DFT results

| formula | symmetry | case | functional | computed band-gap energy [eV] |
|---|---|---|---|---|
| Al₄CuCo₃ | P2/m | uniaxial strain ε = +1.2% along [001] | PBEsol+DMFT | 0.00 |
| Sn₂Ge₃S₅ | Immm | - | hybrid DFT (HSE06) | 0.00 |
| InCuAuHf | F4̄3m | - | DFT-LDA | 0.00 |
| InLuSr₂Te₄ | Imma | C2/m-ordered, unlike-pair fraction 46% | DFT (PBEsol) | 0.00 |
| NiV | P4/mmm | under uniaxial strain of +1% in the [001] direction, other dimensions fixed | PBEsol+DMFT | 0.00 |
| ZnCsF₃ | Pm3̄m | - | DFT-LDA | 3.87 |
| Ru₃V | P6₃/mmc | under +1.8% shear between [0001] and [112̄0] | hybrid DFT (HSE06) | 0.00 |
| CaSbAsO₆ | P3̄1m | lattice fixed to that of SrSbAsO₆ | GW (G0W0@r2SCAN) | 5.22 |
| FeGa4 | P4/mmm | - | PBEsol+SOC | 0.00 |
| V₂Ti₂C₃ | R3m | under biaxial strain of +2% in the (0001) plane, other dimensions fixed | LAK | 0.00 |
| BSe | F4̄3m | - | hybrid DFT (HSE06) | 0.00 |
| Ni₁₅CoFe₄ | P4/mmm | uniaxial strain ε = -1% along [110] | hybrid DFT (HSE06) | 0.00 |
| Cu₂SnIn | P6̄m2 | - | DFT-LDA | 0.00 |
| SnCdPb₆S₈ | P2/m | - | GAM | 0.46 |
| Li2MnSiSe4 | I-42m | +1.5% biaxial strain in the (001) plane | hybrid DFT (HSE06) | 3.06 |
| CoPSe | P2₁/c | - | DFT (PBEsol) | 0.00 |